Calculated properties

aluminum nitride, O atom occupying a N lattice site (O_N), charge 0, spin 1/2, about Cs symmetry, nucleus: Al with 4 N at 1.87 to 1.90 Å, 3.12 Å from the atom with the most spin, mean of 2 alike by DD-PBE0 on HSE06 geometries (remark: this charge is never the stable one; the isotropic part lacks core polarization) → isotropic hyperfine parameter a for ²⁷Al 32.3 MHz, axial hyperfine coupling constant b of ²⁷Al with A∥ = a + 2b 1.59 MHz
corundum (alumina), Cu at an interstitial site (Cuᵢ), charge +2, spin 1/2, about Ci symmetry, nucleus: Al with 6 O at 1.81 to 2.07 Å, 2.83 Å from the atom with the most spin, mean of 2 alike by r²SCAN on HSE06 geometries (remark: the isotropic part lacks core polarization) → isotropic hyperfine parameter a for ²⁷Al -2.62 MHz, axial hyperfine coupling constant b of ²⁷Al with A∥ = a + 2b 0.64 MHz
Si2N2O (Cmc21), Al on Si's site next to a vacancy of N, charge +1, spin 1/2, about C1 symmetry, nucleus: Al with 1 O at 1.67 Å and 2 N at 1.78 Å, part of the defect, 3.67 Å from the atom with the most spin by DD-PBE0 on HSE06 geometries (remark: this charge is never the stable one; not fully relaxed; the isotropic part lacks core polarization) → isotropic hyperfine parameter a for ²⁷Al -2.17 MHz, axial hyperfine coupling constant b of ²⁷Al with A∥ = a + 2b 0.45 MHz
α-quartz silica (P3₂21, trigonal), Al–F complex (Al_Si–Fᵢ), charge +1, spin 1/2, about C1 symmetry, nucleus: Al with 4 O at 1.66 to 1.86 Å, part of the defect, 1.74 Å from the atom with the most spin by DD-PBE0 on HSE06 geometries (remark: a lower, rearranged state exists; HSE06, which gave the structure, may spread the hole too far; the isotropic part lacks core polarization) → isotropic hyperfine parameter a for ²⁷Al -45.3 MHz, axial hyperfine coupling constant b of ²⁷Al with A∥ = a + 2b 1.42 MHz
beta-silicon nitride, Al–H complex (Al_Si–Hᵢ), charge -1, spin 1/2, about Cs symmetry, nucleus: Al with 4 N at 1.83 to 1.84 Å, part of the defect, 2.59 Å from the atom with the most spin by PBEsol on HSE06 geometries (remark: this charge is never the stable one; the isotropic part lacks core polarization) → isotropic hyperfine parameter a for ²⁷Al -0.39 MHz, axial hyperfine coupling constant b of ²⁷Al with A∥ = a + 2b 0.58 MHz